DFT results

## Ag2PbSeTe2 (space group Cmc2_1, No. 36)
PET-MAD-S 1.6 (machine-learned potential) results
ΔH_f: -0.13 eV per atom

## Al2C (space group P6_3/mmc, No. 194)
HSE06 results
remark: doubtful: it includes the strain energy of another functional's geometry
ΔH_f: -0.09 eV per atom

## Cl5CsGaK (space group Imm2, No. 44)
PBEsol results
ΔH_f: -1.62 eV per atom

## InSe2Tl (space group R3m, No. 160)
PET-OMAD-S (machine-learned potential) results
ΔH_f: -0.37 eV per atom

## HfPt3Zn3Zr2 (space group Amm2, No. 38)
PET-OMAD-S (machine-learned potential) results
ΔH_f: -0.83 eV per atom

## In4NSbAs2 (space group Pm)
rMS-RPBEl results
ΔH_f: 0.06 eV per atom

## BiInO2Sc (space group I4mm, No. 107)
HSE06 results
ΔH_f: -1.76 eV per atom

## Cs2NaP (space group P6_3/mmc, No. 194)
PBEsol results
ΔH_f: -0.26 eV per atom

## Au2In2Lu (space group I4/mmm, No. 139)
HSE06 results
remark: doubtful: it includes the strain energy of another functional's geometry
ΔH_f: -0.48 eV per atom

## CaMgZn2Al (space group I-4m2)
r²SCAN results
ΔH_f: -0.24 eV per atom

## NbPt2Ru4Ta (space group I4/mmm, No. 139)
optPBE-vdW results
ΔH_f: -0.43 eV per atom

## AsS3Sb (space group Pmn2_1, No. 31)
LDA results
remark: doubtful: it includes the strain energy of another functional's geometry
ΔH_f: -0.27 eV per atom

## AgGaSrZn2 (space group I4mm, No. 107)
PET-MAD-S 1.6 (machine-learned potential) results
ΔH_f: -0.33 eV per atom

## CsHgLiTe2 (space group I-4m2, No. 119)
HSE06 results
ΔH_f: -0.91 eV per atom

## C5NbW4 (space group Amm2, No. 38)
r2SCAN+SOC results
ΔH_f: -0.21 eV per atom

## Se4W (space group P4/mcc, No. 124)
MACE-MPA-0 (machine-learned potential) results
ΔH_f: -0.21 eV per atom